Computed values

Rb₂KAsO₄ [I4̄2m] by r²SCAN → electron mass m* in the basal (ab) plane 0.47 m0, electron effective mass along c 0.44 m0
Sr₂YBiO₆ [P2₁/c] by r²SCAN → me* at 9° from the ab-plane normal 0.62 m0, me*[010] 0.64 m0, conduction-band effective mass at 9° from the a axis 0.76 m0
tripotassium sodium diselenate (K₃Na(SeO₄)₂) [C2/c] by r²SCAN → electron mass in a direction 5° away from the perpendicular to the b–c plane 0.56 m0, me*[010] 0.57 m0, effective mass mn* for electrons 5° away from the c axis 0.63 m0
NaYTe₄O₁₀ [P4₂/nbc] by r²SCAN → electron mass m* in the basal (ab) plane 1.3 m0, electron effective mass along c 0.27 m0
C6H5CuN4O2S [P21/c] by r²SCAN+rVV10 → conduction-band effective mass at 15° from the a axis 2.4 m0, me* at 15° from the ab-plane normal 7.5 m0, me*[010] 21 m0
Na₆HfO₅ [I4mm] by r²SCAN → electron mass m* in the basal (ab) plane 0.45 m0, electron effective mass along c 0.46 m0
C10H9Cl4N3Pt [P21/m] by r²SCAN+rVV10 → me* along [101] 0.23 m0, me*[010] 16 m0
LiLuMnO₃ [Cmcm] by r²SCAN+U → electron effective mass along c 0.42 m0, electron effective mass along the a axis 0.50 m0, me*[010] 0.63 m0
Bi₄Al₇CrO₁₈ [P2] by r²SCAN+U → me*[010] 0.49 m0, conduction-band effective mass at 4° from the a axis 0.51 m0, me* at 4° from the ab-plane normal 1.1 m0
Ac(NO₃)₂Br [C2/c] by r²SCAN → me*[010] 8.2 m0, electron effective mass at 10° from [101̄] 16 m0, electron effective mass at 9° from [101] 32 m0
Y₃MoO₇ [C222₁] by r²SCAN+U → electron effective mass along c 0.80 m0, me*[010] 1.4 m0, electron effective mass along the a axis 1.9 m0
germanium(IV) oxide (GeO₂) [Pna2₁] by r²SCAN → electron effective mass along the a axis 0.47 m0, electron effective mass along c 0.48 m0, me*[010] 0.50 m0
Nd2CuGe2O8 [Cm] by r²SCAN → electron effective mass along c 7.5 m0
Tl2Pb2O3 [C2/c] by r²SCAN → out-of-plane (⊥ ab) electron effective mass m* 0.25 m0, me*[010] 0.49 m0, electron effective mass along the a axis 1.5 m0
C₂₀H₁₀N₄O₂ [P1̄] by r²SCAN+rVV10 → electron effective mass at 13° from the normal to the ac plane 3.2 m0, me* at 16° from the ab-plane normal 5.1 m0, conduction-band effective mass at 17° from the a axis 9.1 m0
CuMgFeF₆ [P4₂nm] by r²SCAN+U → electron mass m* in the basal (ab) plane 9.4 m0, electron effective mass along c 3.1 m0